We ran r2SCAN+D4 on the (11-20) facet of SrCuO6I in P312 (5.1 Å thick film) (remark: doubtful: it includes the strain energy of another functional's geometry) and found that its γ_surf is 1.21 J/m^2.
When the (110) facet of Ta3VW2 in P4/mmm (9.0 Å thick film) is calculated with DFT-PBEsol, the γ_surf is 2.92 J/m^2.